Calculated properties

β-Si3N4, vacancy–Si defect pair (Va_N–Si_N), charge-state-specific ground-state geometry / hybrid DFT (HSE06) (remark: the supercell may bias an open shell's anisotropy; not checked against measurements) / lowest eigenvalue of the elastic dipole tensor in charge state +1, with the Fermi level at the VBM (positive for lattice expansion) 4.8 eV / intermediate principal value of the elastic dipole tensor (positive = expansive) for charge state +1, Fermi level at the VBM 17.9 eV / largest principal elastic dipole component, q = +1, Fermi level referenced to and set at the VBM (positive sign for lattice dilation) 25.6 eV
atomic Br adlayer on Mo(110), slab cell with a surface area of 1.12 nm² / RPBE//rev-vdW-DF2 / integral formation energy per adsorbate at 0.9 nm⁻², referred to gaseous Br2 -2.33 eV / integral formation energy per adsorbate at 1.8 nm⁻², referred to gaseous Br2 -2.35 eV / integral formation energy per adsorbate at 3.6 nm⁻², referred to gaseous Br2 -2.36 eV / integral formation energy per adsorbate at 5.3 nm⁻², referred to gaseous Br2 -2.27 eV / integral formation energy per adsorbate at 6.2 nm⁻², referred to gaseous Br2 -2.17 eV / integral formation energy per adsorbate at 7.1 nm⁻², referred to gaseous Br2 -2.13 eV
bare Cu(111), reaction Hf(NEtMe)4 → Hf(NEtMe)3* + NEtMe* (Hf(NEtMe)4 = tetrakis(ethylmethylamido)hafnium) at a full inhibitor layer of acetic acid (bound by AcOH → C2H3O2* + ½ H2; 6.7 per nm²), less one molecule per cell,, 1.48 nm² cell, gas at 10 Pa / transition-state theory on r²SCAN+rVV10 (remark: not checked against measurements; the inhibitors move aside, over an unknown barrier; with estimated vibrations) / base-10 logarithm of the Arrhenius A factor for reaction from the adsorbed precursor state in s⁻¹ at 250 °C 10.9 / log10 of the forward rate constant from the adsorbed state (s⁻¹) at 250 °C -1.3
AP-stacked MoS2/WS2 vdW heterobilayer (bottom → top, AbA BaB), sites labeled bottom to top, uppercase for anions and lowercase for cations, strained to the same lattice parameter / DFT-LDA (remark: not checked against measurements) / E_VBM − E_vac (top side) -5.558 eV / CBM energy referenced to the top-surface vacuum level -4.341 eV
W(110) (clean surface), reaction Hf(NEtMe)4 → C12H31HfN4* + H* (by C-H scission; Hf(NEtMe)4 = tetrakis(ethylmethylamido)hafnium) at a full inhibitor layer of trimethoxy(propyl)silane (bound by Si(nPr)(OMe)3 → SiC5H13O2* + CH2O* + ½ H2; 2.0 per nm²), less one molecule per cell,, at a gas pressure of 10 Pa, in a 1.48 nm² simulation cell / transition-state theory on rev-vdW-DF2//r²SCAN+rVV10 (remark: not checked against measurements; an unconfirmed saddle; assumes that the H is carried off; the reference layer relaxed to a lower form; with estimated vibrations) / log10 of net reaction events per site per second at 150 °C, disregarding competing reactions 1.0 / log10 of net reaction events per site per second at 250 °C, disregarding competing reactions -0.6 / log10 of net reaction events per site per second at 350 °C, disregarding competing reactions -1.6
hydrogen-transfer step N2H4* + Me-amd* → NH2NH* + HMe-amd* over Ir(111), HMe-amd: N,N'-dimethylacetamidine, Me-amd: N,N'-dimethylacetamidinate / harmonic transition-state theory on r²SCAN+rVV10//rev-vdW-DF2 (remark: the same calculation in rev-vdW-DF2 missed its lab check on barriers; the barrier may be too low, as DFT didn't follow the whole path) / log₁₀(k_1/s⁻¹), forward step, per site with θ = 1 for each adsorbed reactant, T = 200 °C 5.8 / log₁₀(k_1/s⁻¹), forward step, per site with θ = 1 for each adsorbed reactant, T = 300 °C 6.8 / log₁₀(k_1/s⁻¹), forward step, per site with θ = 1 for each adsorbed reactant, T = 400 °C 7.6 / log10 of the site-normalized backward rate constant in s⁻¹ at unit coverages, 300 °C 6.9
gas-phase reaction Ni(CO)3(OH2) → Ni(CO)3 + H2O / a collision-limit estimate on PBE0-D3(BJ) (remark: not checked against measurements; at the collision or kT/h limit) / upper bound on log10(k∞/s⁻¹) at 200 °C 13.0 / upper bound on log10(k∞/s⁻¹) at 300 °C 13.1 / upper bound on log10(k∞/s⁻¹) at 400 °C 13.1
N interstitial at the Σ3 (111)[1-10] symmetric tilt grain boundary in CsCl-type RuAl, 1 solute atom per 0.62 nm² / RPBE (remark: not checked against measurements) / lowest segregation energy relative to an interstitial site in bulk RuAl (negative = favored) 0.16 eV
hydrogen-passivated Si(100)-2×1 surface with a single H on every dimer atom, Hf atom (in Br3Hf; bonded to 3 Br, and to Si of the surface) of the adsorbed product of the step Si-H* + HfBr4 → Si-HfBr3* + HBr, θ = 0.85 nm⁻² / r²SCAN ΔSCF on r²SCAN+rVV10 geometries (remark: its lab check passed, but had no case like this; its calibration, in a metal, may not carry over; the product may have lower forms; less sure, as electrons probably drifted into a level that the hole pulls down; less sure for a transition metal in a compound) / hafnium 4f7/2 ionisation energy referred to the adsorbate-free surface's vacuum level after calibration against a single measured line 21.55 eV
amorphous InGaZnO_x (In/Ga/Zn molar ratio 1/2/1), O atom (bonded to 3 Ga; 3.09 Å from the defect) at interstitial H (charge -1; as a hydroxyl; nearest metals Zn at 2.4 Å, Ga at 2.5 Å, Zn at 2.6 Å, Ga at 2.7 Å and Zn at 2.7 Å) / LAK on r²SCAN geometries (remark: such values missed their lab check; a learned potential made the glass; it may ionize in a larger cell; metals trap two of the electrons, and in HSE06 such forms are almost never as stable as charge +1) / ¹⁷O quadrupole coupling constant (C_Q) 4.94 MHz
B-doped wurtzite AlN with B on 2.08% of cation sites, σ = 0, Al47BN48 SQS (one configuration), homogeneous P reversal, wurtzite → h-BN-like → inverted wurtzite / DFT-LDA (remark: not checked against measurements) / polarization switching barrier 206.8 meV per formula unit / energy of the switched state referenced to the as-built state, dopants staying on the same sites 0.0 meV per formula unit
near-interfacial H_i defect in an a-ZrO2/a-Al2O3 stack, 1.7 Å deep in the amorphous Al2O3 measured from interface #1, number of bonds: 1 to O for charge +1 e, 1 to Al for charge -1 e / hybrid DFT (HSE06) (remark: one site in one model) / total spin moment in charge state -1 0.00 μ_B / minimum bond length at the H atom (H–Al bond), charge state -1 1.611 Å / IAO charge of the H atom, charge state -1 -0.23 e
amorphous InGaZnO_x (In/Ga/Zn molar ratio 4/2/3), O atom (bonded to 2 In and 1 Ga; 2.92 Å from the defect) at an O vacancy holding one H (charge +1; as H on metal; the missing O was bonded to 1 In, 1 Ga and 1 Zn; nearest metals Ga at 1.8 Å, In at 2.1 Å, Zn at 2.4 Å, In at 3.2 Å and Zn at 3.3 Å) / DFT (r2SCAN) (remark: such values missed their lab check; a learned potential made the glass) / ¹⁷O quadrupole coupling constant (C_Q) 4.43 MHz / quadrupole asymmetry parameter η 0.06
an O vacancy near the interface of amorphous HfO2 on amorphous InGaZn4O7, 4.3 Å into the amorphous HfO2 from interface 2, at a site bonded to 4 Hf / DFT (r2SCAN) (remark: one site in one model; shallow levels aren't counted; a lower structure may be missing) / stable charge state q for any E_F in the a-InGaZn4O7 gap 2 e
gas-phase reaction ZnMe(NiPr2) → ZnHMe + iPrN=CMe2 / transition-state theory on ωB97M-V//PBE0-D3(BJ) (remark: not checked against measurements) / base-10 logarithm of the high-pressure limiting rate constant (in s⁻¹) at 200 °C -5.5 / base-10 logarithm of the high-pressure limiting rate constant (in s⁻¹) at 300 °C -2.2 / base-10 logarithm of the high-pressure limiting rate constant (in s⁻¹) at 400 °C 0.1
amorphous Al2O3 film surface with an areal OH density of 7.2/nm², reaction O-H* + SiPh(OMe)3 → O-SiPh(OMe)2* + MeOH (SiPh(OMe)3 = trimethoxy(phenyl)silane), at a gas pressure of 10 Pa, in a 2.22 nm² simulation cell / transition-state theory on optB88-vdW//r²SCAN+rVV10 (remark: not checked against measurements; one patch of a glass that a learned potential made; the slab has a lower form; with estimated vibrations) / E_a,des of the gaseous product at 250 °C (Arrhenius) 0.74 eV / 250 °C desorption rate constant of the gaseous product, as log10(k/s⁻¹) 9.4
SiHF3 adsorbed on Ti5Si3(0001) exposing both Si and Ti atoms / rev-vdW-DF2 (remark: this method missed its lab check on binding energies; the program warned about an electronic state) / harmonic ΔG_ads at 200 °C, 10 Pa -0.62 eV / harmonic ΔG_ads at 300 °C, 10 Pa -0.35 eV / harmonic ΔG_ads at 400 °C, 10 Pa -0.10 eV
single Cu adatom on Pt(1 ML, pseudomorphic)/Ru(0001) / RPBE (remark: not checked against measurements; the added element's arrangement is assumed) / surface migration energy by the hopping mechanism, easiest direction 0.115 eV
a shorted capacitor of tetragonal (P4mm) BaTiO3 (001) between RuO2-ended SrRuO3(001) electrodes, 17 cation planes thick, ending in BaO, cubic perovskite SrRuO3 strained to fit the film, abrupt single-domain model, with Ca in place of all the outermost cations at its top interface / LDA on r²SCAN+rVV10 geometries (remark: not checked against measurements; sensitive to spin; a band edge may be pinned at the Fermi level; a band edge is near the Fermi level in r2SCAN+rVV10, so carriers may spill into the film) / interface-averaged electron Schottky barrier in the up-polarized state minus that in the down-polarized state 0.05 eV
Zn/Mo co-substituted wurtzite AlN with cation-site fractions of 12.5% Zn and 4.17% Mo, no applied stress, one SQS realization with cell contents Al40Zn6Mo2N48 / r²SCAN+rVV10 / volume per cation site 21.40 Å3 / axial ratio c/a 1.596 / mean wurtzite u value 0.3829
single Cu adatom on 3% biaxially tensile-strained Ta(110) / DFT (PBEsol) (remark: the same calculation in r2SCAN+rVV10 missed its lab check on metal adatoms) / energy of adsorption from the free atom (negative for stable adsorption) -4.003 eV
GaSb, N in an interstitial position (N_i) / hybrid DFT (HSE06) (remark: an unsure finite-size correction; a lower state may be missing; this method missed its lab check on levels) / zero-phonon line for electron capture in charge state 0 0.52 eV / relaxation energy for electron capture in charge state 0 0.32 eV / mean phonon energy of the q → q − 1 electron-capture transition with q = 0 26 meV / lower bound to the Huang-Rhys S factor for electron capture at a centre in charge state 0 11.9 / classical CC-diagram barrier to nonradiative electron trapping by a defect of charge 0 0.03 eV
non-crystalline In-Zn oxide of metal composition In:Zn = 1:1, O atom (neighbours Zn at 1.94 Å (which has 3 O), Zn at 2.03 Å (4 O), Zn at 2.04 Å (4 O), In at 2.10 Å (5 O); 1.7 Å from the defect) at an O vacancy (charge +2; the missing O was bonded to 1 In and 3 Zn; nearest metals Zn at 2.0 Å, Zn at 2.2 Å, Zn at 2.5 Å, In at 2.6 Å and Zn at 3.4 Å), 1 eV broadening, energies calibrated against the measured ZnO peak / r²SCAN with half a core hole (remark: such values missed their lab check; a learned potential made the glass) / O K-edge XANES onset energy at σ = 0.25 Mb 531.89 eV / O K-edge XAS centroid (528–548 eV) 538.68 eV / photon energy of the 1st of 3 absorption maxima at the oxygen K edge 534.4 eV / O K-edge absorption peak energy (2nd of 3 peaks) 536.0 eV / O K-edge absorption peak energy (3rd of 3 peaks) 538.8 eV
pseudomorphic Mg overlayer on clean cubic TaN(100), 2 atomic layers / r²SCAN+rVV10 (remark: a soft, vacancy-free slab, unlike the real crystal; the slab's layers can slide, which moves energies by 0.2 eV) / workfunction 3.72 eV / shortest interfacial bond length to substrate N 2.17 Å / size of the outermost atomic layer's Hirshfeld spin moment, per atom 0.00 μ_B